compound, system, method, Pd–Cl Wiberg BO, Pd–OH Wiberg bond index, Pd–O(H2O) WBI
[PdCl2(OH)(H2O)]⁻(aq), "square planar, singlet", ωB97M-V/SMD//B3LYP-D4 with no outer waters, 0.41, 0.54, 0.22